Cd₂Zn₄S₅Se (R3m) by PBEsol → bulk elastic modulus 69 GPa
ordered Sc₀.₅Al₀.₅N (I4₁/amd) by PET-OMat-S (machine-learned potential) → volume per atom 10.1 Å³/atom
ZrTaMo2 (Fm-3m) by revTPSS → E_form -0.05 eV atom⁻¹
CuInTe₂ (I-42d), under uniaxial strain of -3% in the [100] direction by HSE06 → computed min. direct gap 0.955 eV, strain energy 3.068 meV/atom, axial stress under uniaxial loading (tensile positive) -1.042 GPa; vs experiment: unstrained CuInTe2 (chalcopyrite, I-42d): band gap = 0.95 eV (298 K)
RhNiP (P4/nmm) by PBEsol → ρab (phonon-limited, 300 K) 15.58 uOhm cm, ρc (phonon-limited, 300 K) 17.48 uOhm cm, electron-phonon interaction constant lambda 0.143, electronic mean free path at T = 300 K 19.72 nm
Pt₂CoAl₃ (P4/mmm), under uniaxial strain of +0.75% in the [110] direction by HISS → volume per atom 13.1 Å³/atom
ordered In₀.₈Ga₀.₂N (R-3m) by r2SCAN+D3(BJ) → electron band mass 0.11 m₀
Cs₂SrF₄ (I4/mmm), (001) in-plane biaxial strain of -1% by PET-OMAD-S+D3(BJ) (machine-learned potential) → volume per atom 22.3 Å³/atom